Computed values

We ran r²SCAN+rVV10 on a (10-14)-oriented CsEuS2 surface [R-3m, No. 166] (outermost layer S, subsurface CsEu) and found that its tensile surface stress averaged over directions is 0.5 N/m. When a (001)-oriented Ba3Zn2As4 surface [C2/m, No. 12] (outermost layer Ba, subsurface As) is calculated with r²SCAN+rVV10, the tensile surface stress averaged over directions is -0.4 N/m. When a (001)-oriented HoZrSb surface [I4/mmm, No. 139] (outermost layer Ho, subsurface Sb) is calculated with r²SCAN+rVV10, the tensile surface stress averaged over directions is -0.8 N/m. When a (100)-oriented CaAs3 surface [P-1, No. 2] (outermost layer As, subsurface Ca) is calculated with r2SCAN, the tensile surface stress averaged over directions is 0.6 N/m. We ran r2SCAN on the (100) surface of Yb2Cr2C3 [C2/m] (ending in half a plane of C over Yb) and found that its tensile surface stress averaged over directions is 1.8 N/m. We ran r2SCAN on a (0001)-oriented EuGe2-type CaSi2 surface (outermost layer half a layer of Ca, subsurface Si) and found that its tensile surface stress averaged over directions is 0.7 N/m. We ran r2SCAN on a (20-1)-oriented CaCrOTe2 surface [C2/m, No. 12] (outermost layer half a layer of Te, subsurface half a layer of Cr, half a layer of Te and Te) and found that its tensile surface stress averaged over directions is 0.3 N/m. We ran r²SCAN+rVV10 on a (011)-oriented Ba3GaS4Br surface [Pnma, No. 62] (outermost layer Br, subsurface Ba) and found that its tensile surface stress averaged over directions is 0.2 N/m.